## Mo(110), with half a layer of O in threefold hollows (2×1), surface Mo atom (bonded to O and 10 Mo, and to N of the adsorbate; 1.1 Å below the adsorbate-free surface's top heavy atom) beside the adsorbed product of the step NH3 → NH2* + H* (NH3 dissociates at a bond to H), coverage 0.89 per nm²
r2SCAN+rVV10 results
remark: the product may have lower forms
bond length Mo-O: 2.09 Å
shortest bond length Mo-Mo: 2.60 Å
longest bond length Mo-Mo: 3.23 Å
bond length Mo-N (to the adsorbate): 2.16 Å